Computed values

Ru(PF2)2(PF3)2* dissociation into Ru(PF2)(PF3)2* and PF2* on Ru(0001) by harmonic transition-state theory on rev-vdW-DF2 (remark: this method missed its lab check on barriers) -> log10 of the forward rate constant in s⁻¹ (200 °C) 9.5, log10 of the forward rate constant in s⁻¹ (300 °C) 10.1, log10 of the forward rate constant in s⁻¹ (400 °C) 10.5, log10 of the backward rate constant in s⁻¹ (300 °C, per site at unit coverages) 10.6
conversion of adsorbed H2O and adsorbed chlorine into adsorbed HCl and adsorbed OH on Al/Ir-terminated IrAl(110) by harmonic transition-state theory on rev-vdW-DF2 (remark: this method missed its lab check on barriers; no saddle, and the path may rise further) -> log10 of the forward rate constant in s⁻¹ (200 °C, per site at unit coverages) 3.2, log10 of the forward rate constant in s⁻¹ (300 °C, per site at unit coverages) 4.7, log10 of the forward rate constant in s⁻¹ (400 °C, per site at unit coverages) 5.7, log10 of the backward rate constant in s⁻¹ (300 °C, per site at unit coverages) 10.2
elementary step SiI3N(CH3)2* + * → N(CH3)2* + SiI3* on tetragonal WSi2(112) with Si termination by harmonic transition-state theory on optB88-vdW//rev-vdW-DF2 (remark: the same calculation in rev-vdW-DF2 missed its lab check on barriers; only an estimate, as no saddle converged; further bonds break past the saddle) -> log10 of the forward rate constant in s⁻¹ (200 °C) 9.6, log10 of the forward rate constant in s⁻¹ (300 °C) 10.1, log10 of the forward rate constant in s⁻¹ (400 °C) 10.4, log10 of the backward rate constant in s⁻¹ (300 °C, per site at unit coverages) -2.3, log10 of the reaction probability per collision from the gas (300 °C) 0.0
the reaction TiCpCl3* + H* → TiCl3* + CpH* on Al-terminated γ-TiAl(110) by harmonic transition-state theory on r²SCAN+rVV10//rev-vdW-DF2 (remark: the same calculation in rev-vdW-DF2 missed its lab check on barriers; the energy of spin polarization is rev-vdW-DF2's; the path may rise further; only an estimate, as no saddle converged; the slab's lower magnetic state isn't used) -> log10 of the forward rate constant in s⁻¹ (200 °C, per site at unit coverages) 2.2, log10 of the forward rate constant in s⁻¹ (300 °C, per site at unit coverages) 3.9, log10 of the forward rate constant in s⁻¹ (400 °C, per site at unit coverages) 5.1, log10 of the backward rate constant in s⁻¹ (300 °C, per site at unit coverages) 7.4
dissociation of adsorbed SiI3OH into adsorbed SiI2OH and I on Mo/Si-terminated tetragonal MoSi2(110) by harmonic transition-state theory on optB88-vdW//rev-vdW-DF2 (remark: the same calculation in rev-vdW-DF2 missed its lab check on barriers; the barrier may be too low, as DFT didn't follow the whole path) -> log10 of the forward rate constant in s⁻¹ (200 °C) 11.1, log10 of the forward rate constant in s⁻¹ (300 °C) 11.3, log10 of the forward rate constant in s⁻¹ (400 °C) 11.4, log10 of the backward rate constant in s⁻¹ (300 °C, per site at unit coverages) 4.1, log10 of the reaction probability per collision from the gas (300 °C) 0.0
the reaction Mo(N(CH3)2)4* → Mo(N(CH3)2)3* + N(CH3)2* on Mo(110) precovered with 4.6 O per nm², 1.75 nm² cell by harmonic transition-state theory on optB88-vdW//rev-vdW-DF2 (remark: the same calculation in rev-vdW-DF2 missed its lab check on clean surfaces' barriers; the barrier may be too high, as the path starts above the reactants' lowest state; the saddle has no imaginary mode on a rigid slab; may be too fast, as any rise to the separated fragments isn't counted) -> log10 of the forward rate constant in s⁻¹ (200 °C) 8.8, log10 of the forward rate constant in s⁻¹ (300 °C) 9.5, log10 of the forward rate constant in s⁻¹ (400 °C) 9.9, log10 of the reaction probability per collision from the gas (300 °C, if the layer doesn't block it) 0.0
CH2CHC(ads) → CHCHC(ads) + H(ads) on Al-terminated θ-phase CuAl2(001) by harmonic transition-state theory on optB88-vdW//rev-vdW-DF2 (remark: the same calculation in rev-vdW-DF2 missed its lab check on barriers) -> log10 of the forward rate constant in s⁻¹ (200 °C) -0.5, log10 of the forward rate constant in s⁻¹ (300 °C) 1.9, log10 of the forward rate constant in s⁻¹ (400 °C) 3.6, log10 of the backward rate constant in s⁻¹ (300 °C, per site at unit coverages) 4.6
Ta(N(CH3)2)4* → Ta(N(CH3)2)3* + N(CH3)2* on the Al-terminated Al3Ta(110) surface by harmonic transition-state theory on r²SCAN+rVV10//rev-vdW-DF2 (remark: the same calculation in rev-vdW-DF2 missed its lab check on barriers; the barrier may be too low, as DFT didn't follow the whole path) -> log10 of the forward rate constant in s⁻¹ (200 °C) 6.5, log10 of the forward rate constant in s⁻¹ (300 °C) 7.7, log10 of the forward rate constant in s⁻¹ (400 °C) 8.5, log10 of the backward rate constant in s⁻¹ (300 °C, per site at unit coverages) -2.8
CH2N* dissociation to HCN* + H* at the (110) surface of tungsten by harmonic transition-state theory on rev-vdW-DF2 (remark: this method missed its lab check on barriers) -> log10 of the forward rate constant in s⁻¹ (200 °C) 10.4, log10 of the forward rate constant in s⁻¹ (300 °C) 10.9, log10 of the forward rate constant in s⁻¹ (400 °C) 11.3, log10 of the backward rate constant in s⁻¹ (300 °C, per site at unit coverages) 2.5
Al(C2H5)F2(ads) → AlF2(ads) + C2H5(ads) on mixed-terminated (Al/Co) CoAl(110) by harmonic transition-state theory on r²SCAN+rVV10//rev-vdW-DF2 (remark: the same calculation in rev-vdW-DF2 missed its lab check on barriers; an earlier saddle may be higher; no saddle was found on the path; the slab's lower magnetic state isn't used) -> log10 of the forward rate constant in s⁻¹ (200 °C) 13.0, log10 of the forward rate constant in s⁻¹ (300 °C) 13.1, log10 of the forward rate constant in s⁻¹ (400 °C) 13.1, log10 of the backward rate constant in s⁻¹ (300 °C, per site at unit coverages) 9.0, log10 of the reaction probability per collision from the gas (300 °C) 0.0
reaction RhO(EtCp)* → RhO* + (EtCp)* on Rh(211) by harmonic transition-state theory on optB88-vdW//rev-vdW-DF2 (remark: the same calculation in rev-vdW-DF2 missed its lab check on barriers; a bond is so stretched that an adsorbate may be little more than its pieces; the saddle has no imaginary mode on a rigid slab; the barrier may be far too high, as the path may not begin at the reactant's lowest pose) -> log10 of the forward rate constant in s⁻¹ (200 °C) 9.4, log10 of the forward rate constant in s⁻¹ (300 °C) 10.0, log10 of the forward rate constant in s⁻¹ (400 °C) 10.4
CF3* dissociation to CF2* + F* at the (111) surface of iridium by harmonic transition-state theory on rev-vdW-DF2 (remark: this method missed its lab check on barriers) -> log10 of the forward rate constant in s⁻¹ (200 °C) 9.3, log10 of the forward rate constant in s⁻¹ (300 °C) 9.8, log10 of the forward rate constant in s⁻¹ (400 °C) 10.2, log10 of the backward rate constant in s⁻¹ (300 °C, per site at unit coverages) 10.8
elementary step Rh(CH2CCH2)(CO)2* → Rh(CO)2* + CH2CCH2* on Si-terminated RhSi(011) in the MnP structure (b < a < c setting) by harmonic transition-state theory on rev-vdW-DF2 (remark: this method missed its lab check on barriers) -> log10 of the forward rate constant in s⁻¹ (200 °C) 3.6, log10 of the forward rate constant in s⁻¹ (300 °C) 5.4, log10 of the forward rate constant in s⁻¹ (400 °C) 6.6, log10 of the backward rate constant in s⁻¹ (300 °C, per site at unit coverages) 5.2
SiClN(CH3)2* dissociation to N(CH3)2* + SiCl* on NbSi2(10-12)-Si by harmonic transition-state theory on optB88-vdW//rev-vdW-DF2 (remark: the same calculation in rev-vdW-DF2 missed its lab check on barriers) -> log10 of the forward rate constant in s⁻¹ (200 °C) 9.3, log10 of the forward rate constant in s⁻¹ (300 °C) 10.0, log10 of the forward rate constant in s⁻¹ (400 °C) 10.6, log10 of the backward rate constant in s⁻¹ (300 °C, per site at unit coverages) 6.9
*SiClF2 → *SiClF + *F on the Ni/Si-terminated NiSi(111) facet by harmonic transition-state theory on rev-vdW-DF2 (remark: this method missed its lab check on barriers) -> log10 of the forward rate constant in s⁻¹ (200 °C) 5.9, log10 of the forward rate constant in s⁻¹ (300 °C) 7.0, log10 of the forward rate constant in s⁻¹ (400 °C) 7.9, log10 of the backward rate constant in s⁻¹ (300 °C, per site at unit coverages) 3.9
SiHBr* → SiH* + Br* on the Si-terminated C54-TiSi2(111) surface by harmonic transition-state theory on RPBE//rev-vdW-DF2 -> log10 of the forward rate constant in s⁻¹ (200 °C) 7.2, log10 of the forward rate constant in s⁻¹ (300 °C) 8.2, log10 of the forward rate constant in s⁻¹ (400 °C) 8.9, log10 of the backward rate constant in s⁻¹ (300 °C, per site at unit coverages) 10.0